1. EuMnCoP2 (I-4m2): MACE-MPA-0 (machine-learned potential) lowest optical phonon frequency at Γ (imaginary shown as negative) 112.3 1/cm